DFT results

TM gives HfZr₃Ti₄Al₆ [Imm2] (remark: doubtful: it includes the strain energy of another functional's geometry) an energy of mixing from Hf2Ti2Al3 and Zr2Ti2Al3 in the P6/mmm structure of 0.580 meV/atom.